Task: estimate the r²SCAN result for an O atom (bonded to 3 In and 1 Ga; 2.69 Å from the defect) at an O vacancy (charge 0; the missing O was bonded to 4 In; nearest metals In at 1.9 Å, In at 2.1 Å, In at 2.2 Å, In at 2.6 Å and In at 3.6 Å) in amorphous In-Ga-O with In:Ga = 2:1 (remark: such values missed their lab check; a learned potential made the glass; it may ionize in a larger cell).
Answer: ¹⁷O quadrupolar coupling constant C_Q 2.99 MHz and quadrupolar asymmetry parameter η_Q 0.22

Q: What does PBEsol ΔSCF on r2SCAN+rVV10 geometries give for a Ta atom (bonded to 5 N, and to 2 Rh of the surface) of intact adsorbed Ta(NMe2)5 on bare Rh(111) (coverage 1.01 per nm²) (remark: not checked against measurements; at best metastable, as a reacted form is lower; less sure for a transition metal in a compound)?
A: The core-level Ta 4f7/2 binding-energy shift (relative to Ta bonded to 5 N in gaseous Ta(NMe2)5, after adding the adsorbate-free surface's work function) is 0.43 eV.

Q: What does DD-PBE0 on r2SCAN geometries give for interstitial K in amorphous AlN (Fermi level at the middle of the band gap) (remark: not checked against measurements; a learned potential made the glass)?
A: The charge state with the lowest formation energy is 1 e.

Task: estimate the G₀W₀@r2SCAN + r2SCAN relaxation energies result for a titanium substitutional on beryllium (Ti_Be) in wurtzite beryllia (remark: less sure for a partly filled d or f shell; the host's gap may be too narrow; not converged with the cell's size; not checked against measurements).
Answer: (2+/1+) level relative to the valence band maximum 4.17 eV

Q: What does r2SCAN+rVV10 give for SH occupying one selenium site in suspended monolayer InSe (remark: depends on the cell's size; not checked against measurements)?
A: The formation energy when neutral (from α-S, H2 gas and solid Se) is 1.43 eV.

Task: estimate the HSE result for a molybdenum substitutional on magnesium (Mo_Mg) in rutile magnesium fluoride (remark: less sure for a partly filled d or f shell; the carriers may be the host's own; a charge may not be stable; the host's gap may be too narrow).
Answer: (3+/2+) level relative to the valence band maximum 0.62 eV and (3+/2+) level's depth below the conduction band minimum 8.84 eV

Q: What does r²SCAN give for SrBi₃ [Pm-3m] (remark: without dispersion, so weakly bound layers or chains may lie too far apart)?
A: The unit cell dimension a is 5.053 angstrom.
Experiment gives SrBi3 (Pm-3m) a = 5.042 Å (L1_2).

Task: estimate the PBEsol at r2SCAN's lattice result for the complex formed by a gallium substitutional on silicon and an aluminum substitutional on silicon (Ga_Si–Al_Si) in low quartz (silicon dioxide) (defect charge -1, C1 point symmetry).
Answer: mean Al–O distance (defect Al to 3 O neighbours) 1.727 angstrom

Task: estimate the B2GP-PLYP-D3(BJ)//ωB97X-D3(BJ) result for the gas-phase dissociative electron attachment e⁻ + Ru(EtCp)Me(CO) → RuMe(CO)⁻ + EtCp (remark: not checked against measurements; a ground state's spin is unsure).
Answer: thermochemical onset at 0 K 2.88 eV

Q: What does r2SCAN + Boltzmann transport give for B2 AuZn [Pm-3m] (remark: this method missed its lab check; the phonons aren't converged; the lattice has imaginary phonons at 295 K in one or more functionals)?
A: The EMFP at 295 K (ρλ product / phonon-limited resistivity) is 7.91 nm and the current-weighted average mean free path of electrons at 295 K is 9.27 nm.

Task: estimate the r2SCAN with semicore states result for a Zn atom (bonded to 4 O at 1.89 to 2.22 Å) in amorphous In-Zn oxide (In:Zn = 1:3) (defect-free, quenched sample 4) (remark: such values missed their lab check; a learned potential made the glass).
Answer: QCC C_Q for Zn-67 35.3 MHz

Task: estimate the scalar-relativistic r2SCAN result for an isolated pair of neutral Mn and Hg atoms (lowest electronic state found, the interaction energy over the bare nuclei's repulsion) (remark: not checked against measurements).
Answer: screening function φ(0.7 Å) 0.0185, screening function φ(0.8 Å) 0.0123, screening function φ(0.9 Å) 0.00847, screening function φ(1 Å) 0.00596, screening function φ(1.1 Å) 0.00428 and screening function φ(1.2 Å) 0.00314

Q: What does ωB97M-V//ωB97X-D3(BJ) give for the gas-phase dissociative electron attachment e⁻ + SnEt3Cl → SnEt2Cl⁻ + C2H5 (remark: not checked against measurements)?
A: The thermochemical onset at 0 K is 0.44 eV.

Task: estimate the optB88-vdW//rev-vdW-DF2 result for the reaction CHOH* → CH* + OH* on Ru(10-11) (remark: not checked against measurements).
Answer: reaction energy with each species adsorbed separately -1.69 eV

Q: What does r2SCAN+rVV10 give for P21/c Hf₀.₅Zr₀.₅O₂ with 6.25% of the cations replaced by Ca and 6.25% by W (fully relaxed Hf₁₄Zr₁₄Ca₂W₂O₆₄ supercell, one special quasi-random structure)?
A: The effective CN of W is 6.3, the average length of bonds to W is 1.972 angstrom, the effective CN of O is 3.3 and the average length of bonds to O is 2.122 angstrom.

Task: estimate the harmonic transition-state theory on RPBE//rev-vdW-DF2 result for the decomposition of surface-bound NC(O)O to surface-bound CO₂ and nitrogen adatom on Cu(111).
Answer: log10 of the forward rate coefficient in s⁻¹ at 200 °C 8.9, log10 of the forward rate coefficient in s⁻¹ at 300 °C 9.7, log10 of the forward rate coefficient in s⁻¹ at 400 °C 10.3 and log10 k_b (s⁻¹ per site, unit coverages) at 300 °C 6.6

Q: What does ωB97M-V//ωB97X-D3(BJ) give for gaseous Si(NEtMe)(OMe)2 (name: (ethylmethylamido)dimethoxosilicon)?
A: The proportion of Si 3p character in the vertically ionised molecular orbital is 34 %, the proportion of Si 3s character in the vertically ionised molecular orbital is 22 %, the proportion of N 2p character in the vertically ionised molecular orbital is 18 %, the proportion of O 2p character in the vertically ionised molecular orbital is 10 %, the proportion of C 2p character in the vertically ionised molecular orbital is 6 % and the fraction of the orbital vacated by vertical ionization not spanned by the occupied free-atom shells is 5 %.

Task: estimate the r2SCAN+rVV10 result for (001)-oriented polar orthorhombic HfO₂ (space group Pca2_1) between short-circuited (111)-oriented copper electrodes (8 cation planes thick, fcc Cu strained to fit the film, abrupt single-domain model, polarization counted from cubic fluorite, planes counted from the interface that the polarization points away from) (remark: not checked against measurements; the electrode is strained by up to 5.3%).
Answer: layer-resolved density of states at E_F for cation layer 7 0.0057 per eV per cation and layer-resolved density of states at E_F for cation layer 8 0.12 per eV per cation

Task: estimate the ωB97M-V/SMD//B3LYP-D4 result for the second intermediate in the aqueous oxidation of the Si-H bond of Si(GeH3)2(OH)-H (a cluster model of SiGe) by peracetic acid (3 further explicit waters, etchant at 1 mol/L, multistep oxidation; at this point: adduct).
Answer: Wiberg index of the scissile Si–H bond to the leaving group 0.92, IAO charge on the central Si atom 0.69 e and leaving H atom charge (IAO) -0.14 e

Q: What does scalar-relativistic r2SCAN give for a neutral V atom interacting with a neutral Cd atom in vacuum (screened-to-unscreened ratio of the internuclear potential, for the lowest state found) (remark: not checked against measurements)?
A: The screening function φ(0.25 Å) is 0.177, the screening function φ(0.3 Å) is 0.138, the screening function φ(0.35 Å) is 0.108, the screening function φ(0.4 Å) is 0.0862, the screening function φ(0.45 Å) is 0.0699 and the screening function φ(0.5 Å) is 0.0576.

Task: estimate the r2SCAN+rVV10 result for initially bare Ag(100), after adsorbing 18.1 Br per nm² (1.33 nm² cell) (remark: a rebuilt layer, which a real surface needn't reach; this method missed its lab check on level shifts).
Answer: work function 6.20 eV and work function shift with respect to the unmodified surface 1.92 eV

Q: What does GGA-PBEsol give for Be and Ti co-doped wurtzite AlN (12.5% and 12.5% of cation sites, respectively) (fully relaxed Al₃₆Be₆Ti₆N₄₈ supercell, one special quasi-random structure) (remark: the same calculation in r2SCAN+rVV10 missed its lab check)?
A: The high-frequency dielectric constant perpendicular to the c axis is 5.29 and the high-frequency relative permittivity ε_∞ along c is 5.72.

Q: What does a collision-limit estimate on ωB97M(2)//PBE0-D3(BJ) give for the gas-phase reaction Sn(NHtBu)4 → Sn(NHtBu)3 + NHtBu (remark: not checked against measurements)?
A: The log10(k∞,max/s⁻¹) at 200 °C is -10.1, the log10(k∞,max/s⁻¹) at 300 °C is -4.7 and the log10(k∞,max/s⁻¹) at 400 °C is -0.9.

Q: What does r2SCAN-D4//ωB97X-D3(BJ) give for the gas-phase dissociative electron attachment e⁻ + WF5(NEtMe) → WF5⁻ + NEtMe (remark: not checked against measurements)?
A: The thermochemical onset at 0 K is 1.13 eV.

Task: estimate the PBE0-D3(BJ)/SMD//B3LYP-D4 result for the aqueous cleavage of the Si-Si bond of SiH-Si across the dimer of a nine-atom cage cut from Si(100) and capped with H (a cluster model of silicon) by HF2⁻ (3 further explicit waters, etchant at 1 mol/L, associative path) (remark: this method missed its lab check).
Answer: Gibbs free energy of association of the separated reactants into the reactant complex at 25 °C 29.7 kJ mol⁻¹, ΔG_TS1 relative to the sum of the isolated reactants (Si–F bond making, T = 25 °C) 78.3 kJ mol⁻¹, Gibbs energy change from the separated reactants to the first intermediate (adduct) at 25 °C 66.7 kJ mol⁻¹, Gibbs free energy of the second intermediate (bond cleaved, new group on the central atom) relative to the separated reactants at 25 °C 78.1 kJ mol⁻¹, Gibbs energy ΔG of transition state 3 (hydrogen transfer step) with respect to infinitely separated reactants at 25 °C 83.6 kJ mol⁻¹ and free energy of the product complex with respect to the isolated reactants at 25 °C -23.3 kJ mol⁻¹

Q: What does r²SCAN give for the 180° domain wall on (010) in polar orthorhombic (Pca21) HfO₂ (with the tetragonal pattern reversed and the polar layers in register, which is locally Pbca, strained across the polar axis by +1.5% along a and 0% along b) (remark: not checked against measurements)?
A: The γ_DW is -6.1 mJ/m², the E_b for whole-wall migration by one step, oxygen staying within its cation tetrahedron is 655.4 mJ/m² and the polarization discontinuity across the wall, O retained in its cation tetrahedron is 97.2 μC/cm2.

Q: What does HSE06 (relaxed in HSE06) give for fluorine incorporated in place of oxygen in an amorphous oxide of In, Ga and Zn in the atomic ratio 1:2:1 (at the oxygen site bound to gallium at 1.82 and 1.90 Å and to indium at 2.20 Å before defect formation) (remark: a learned potential made the glass; not checked against measurements; one site in one model; the ion has left its site, so it's more like an interstitial near a neutral vacancy)?
A: The (1+/1−) level's depth below the conduction band minimum is -0.63 eV.

Task: estimate the r²SCAN result for Ga on Hf's site next to interstitial H in HfZrO4 [Pc] (polar orthorhombic phase, Hf and Zr in alternate (001) planes, charge 0, atom: O with 1 Hf at 2.05 Å and 2 Zr at 2.06 to 2.18 Å, 1.8 Å from the defect).
Answer: ground-state q_Bader(O) -1.31 e and defect-induced change in the Bader charge on oxygen 0.04 e

Task: estimate the B2GP-PLYP-D3(BJ)//ωB97X-D3(BJ) result for gaseous Nb(NH2)3 (name: triamidoniobium) (remark: the singlet is spin-contaminated, so the true gap may differ much).
Answer: S–T gap E_singlet − E_triplet (without ZPVE) 0.21 eV

Task: estimate the r2SCAN+rVV10 result for the reaction B-C + NH3 → B-NH2 + H-C of one molecule with one B-C bond in SiBCN (amorphous, 8 at% H, model formula Si₂₈B₂₄N₅₄C₈H₁₀) (at one 1.72 Å bond picked for a low transition state, with the attacked B bonded to 1 N and 2 C, and the leaving C to 4 B at angles of 87°, 109° and 119° to the bond, at the transition state) (remark: the glass is a bond-switching model).
Answer: imaginary-mode wavenumber with the rest of the host held rigid 1088 cm-1, B(attacked)–C(leaving) distance 2.93 angstrom, distance between the attacked B and the N of the molecule 1.46 angstrom, N–H distance (N from the molecule, H the transferred atom) 1.24 angstrom and internuclear distance r from the migrating H to the leaving-group C 1.60 angstrom

Q: What does one-shot HSE06 on r2SCAN+rVV10 orbitals and geometries give for a freestanding (001)-oriented tetragonal ZrO₂ (P42/nmc) thin film with a thickness of 3 cation layers (orientation given in the axes of a 3.6 × 3.6 × 5.2 Å cell, both faces clean) (remark: not checked against measurements)?
A: The γ_surf (mean of both faces) is 1.23 J/m², the total energy relative to the bulk m-phase (P21/c) is 755.5 meV per cation and the relative energy of the parent bulk polymorph, referenced to bulk monoclinic P21/c is 96.6 meV per cation.

Task: estimate the ωB97M-V//ωB97X-D3(BJ) result for gaseous VMe (name: methylvanadium) (remark: not checked against measurements; a structure keeps a stray imaginary mode).
Answer: first adiabatic ionization energy 6.67 eV